Calculated properties

r2SCAN+rVV10 predicts that (La, W) co-doped anatase TiO2 (2 La_Ti + 1 W_Ti in 16 f.u.) (most stable arrangement identified, P1 cell fully relaxed at 0 GPa) (remark: not checked against measurements) has a shortest crystallographic axis length of 3.767 angstrom, a second-longest lattice constant of 3.849 angstrom, a length of the longest unit-cell vector of 10.338 angstrom, a cell volume divided by the number of formula units of 37.47 Å3 and a maximum displacement from an ideal lattice site of 0.91 angstrom. r2SCAN+rVV10 predicts that α-PbO2-type TiO2 with 1 In for Ti and 1 Sb for Ti in 16 formula units (lowest arrangement found, stress-free, space group P1) (remark: not checked against measurements; the α-PbO2-type cell's phonons weren't tested) has a shortest crystallographic axis length of 4.565 angstrom, a second-longest lattice constant of 4.929 angstrom, a length of the longest unit-cell vector of 5.536 angstrom, a cell volume divided by the number of formula units of 31.14 Å3 and a maximum displacement from an ideal lattice site of 0.20 angstrom.